Simulation summary

DFT (PBEsol) run on In3AlNSb3 (Amm2), +4.5% shear strain between [010] and [001] finished: density of states within about 0.2 eV of the Fermi energy = 0.260 states/eV per atom, strain energy = 3.657 meV atom⁻¹, stress in shear = 0.949 GPa
DFT (PBEsol) run on In5AlAs3Bi3 (P3m1) finished: formation enthalpy = 0.0 eV/atom
r2SCAN+D3(BJ)-ATM run on Mg3In2O6 (R3m) (remark: doubtful) finished: directionally averaged hole effective mass (harmonic mean) = 2.444 m_e
DFT-LDA run on MgScPtRh (F-43m) (remark: doubtful) finished: density of states within about 0.2 eV of the Fermi energy = 0.418 states/eV per atom